crystal & case & theory & remark & result \\
\hline
clean Si(001)-2×1 & band of the bend of SiH bonded to three Si (2 modes per cell) at the reacting site after the step Si2H6(g) → Si2H5* + H* (at the two atoms of one dimer (bare Si and bare Si)), 2.4 nm² cell & r2SCAN+rVV10 & the product may have lower forms & harmonic wavenumber (intensity-weighted mean) 619 cm-1; harmonic wavenumber with D in place of H 464 cm-1 \\
SiO2(101) (α-cristobalite, 4.9 single silanols/nm²) & band of the bend of OH bonded to Si (the 3rd highest in wavenumber of 3 such; one mode per cell) at the reacting site after the step O-SiH2I* + H2O → O-SiH2(OH)* + HI (earlier: SiH2I2 binds at O-H and loses I as HI), simulation cell of 1.6 nm² & rev-vdW-DF2 & such values missed their lab check in r2SCAN+rVV10; the product may have lower forms & harmonic wavenumber 906 cm-1 \\